DFT results

compound  symmetry  case  method  remark  highest zone-center phonon frequency [cm⁻¹]
Ac2 Mg1 O4  #139  -  HSE06  without LO-TO splitting  661
HfMnRu2  P4/mmm  -  MACE-MPA-0 (machine-learned potential)  without LO-TO splitting  222
Cd1 Pb1 Sn2 Te4  #10  -  BEEF-vdW  without LO-TO splitting  108
CsNaCrCl6  P312  on the lattice of CsNaMoCl6  r2SCAN  without LO-TO splitting  328
Ba2P  Fm-3m  -  HSEsol  without LO-TO splitting  194
Hf1 Pd5  #65  -  r2SCAN  without LO-TO splitting  201
YRhGe3  I4mm  -  PBEsol  without LO-TO splitting  283
Ba1 Bi2 O4  #12  under 4.5 GPa pressure  r2SCAN+D3(BJ)  without LO-TO splitting  671
Br1 I7 O2 Te2  #1  -  rVV10  without LO-TO splitting  761
Mo1 Nb4  #87  (001) in-plane biaxial strain of +0.5%  PET-OMAD-S (machine-learned potential)  without LO-TO splitting  210
Cs1 O8 Rb1 Se2 Sr1  #160  -  r2SCAN+D3(BJ)  without LO-TO splitting  912
Al4 Ga2 N5 P1  #156  (11-20) in-plane biaxial strain of +0.75%  PET-OMat-S (machine-learned potential)  without LO-TO splitting  784
BaRuCuGe2  I-4m2  -  HSE06  without LO-TO splitting  253
MgCd3S4  P3m1  -  PBEsol  without LO-TO splitting  355
ZnCd2Se3  P3m1  -1% uniaxial strain along [0001]  HSE06  without LO-TO splitting  233
Pb2Sn2SeTe3  R3m  +1% biaxial strain in the (0001) plane, other dimensions held  PBEsol  without LO-TO splitting  134
MoCo  P4/mmm  on the lattice of MoIr  r2SCAN  without LO-TO splitting  218
K1 N1 O2  #5  -  GAM  without LO-TO splitting  1386
TiCr2  Fd-3m  +1% uniaxial strain along [111], other dimensions held  HSE06  without LO-TO splitting  400
C2 Si1 Zr1  #160  -  PBEsol  without LO-TO splitting  819
C1 Fe2 Si2 Y2  #12  under 4.5 GPa pressure  PBEsol  without LO-TO splitting  898
Pt5 W1  #189  under 1.5 GPa pressure  r2SCAN  without LO-TO splitting  186
L10 PdCu  #123  -  r2SCAN  without LO-TO splitting  214
Co4 Fe1  #166  using the IrCo4 cell parameters  PBEsol  without LO-TO splitting  274